compound	symmetry	case	theory	remark	result	measured
B2 RuGa	Pm$\bar{3}$m, #221	neutral Ru monovacancy ($\mathrm{V_{Ru}}$), 32-atom supercell	r²SCAN	-	average outward relaxation of the first-neighbor shell around the defect -0.013 angstrom; maximum atomic displacement in the host lattice 0.017 angstrom	-
LaYTaNbO8	C2	-	LDA	-	V/N 12.4 Å³/atom	-
rock-salt ZrN (0 0 1) surface	-	film 11.4 angstroms in thickness	GGA-PBEsol	-	mean nearest-neighbour (NN) spacing 2.231 angstrom; slab thickness between the outermost nuclei 9.224 angstrom; min. internuclear distance 2.166 angstrom	-
LiF (1 1 0) surface	Fm$\bar{3}$m, #225	film 4.3 angstroms in thickness	HSE06@PBE	-	calculated VBM–CBM gap 7.65 eV	bulk LiF (Fm-3m): band gap 13.7 eV (single crystal, optical absorption)
pyrochlore La$_2$Ti$_2$O$_7$	Fd$\bar{3}$m, #227	Ce substitutional on La ($\mathrm{Ce_{La}}$), sublattice concentration 1/8	SevenNet-0 (machine-learned potential)	-	substitution energy 0.14 eV	-
HfSnSiGeO$_8$	I$\bar{4}$m2, #119	-	GGA-PBEsol	-	D$_{calc}$ 6.553 g/cm³; mean nearest-neighbour (NN) spacing 1.762 angstrom; unit cell dimension a 6.567 angstrom; length of lattice vector c 6.181 angstrom; average distance from Si to its 4 nearest neighbors 1.642 angstrom; average distance from Ge to its 4 nearest neighbors 1.750 angstrom	-
Fe$_2$CoPd (1 1 0) surface	P4/mmm, #123	film 7.8 angstroms in thickness	GGA-PBE	-	mean nearest-neighbour (NN) spacing 2.458 angstrom; slab thickness between the outermost nuclei 5.902 angstrom; min. internuclear distance 2.377 angstrom	-
HfOS	P2$_1$3, #198	neutral O monovacancy ($\mathrm{V_{O}}$), 24-site supercell, all Δμ = 0 relative to the elemental phases	GGA-PBE	doubtful: it includes the strain energy of another functional's geometry	ΔE$_f$ 5.89 eV	-
KH	Fm-3m	(001) surface, 5.6 Å film	optB88-vdW	-	ionization energy 3.77 eV	-
ZrTi$_2$N$_3$ (0 0 1) surface	Immm, #71	film 13.9 angstroms in thickness	GGA-PBE	-	mean nearest-neighbour (NN) spacing 2.115 angstrom; slab thickness between the outermost nuclei 12.34 angstrom; min. internuclear distance 2.021 angstrom	-
MoCrC2	P-3m1	neutral Mo vacancy, 36-atom cell, from the pure elements	PET-OMat-S (machine-learned potential)	-	ΔE$_f$ 4.36 eV	-
PrZn3Si2	P6/mmm	-	GGA-PBEsol	-	V/N 16.9 Å³/atom	-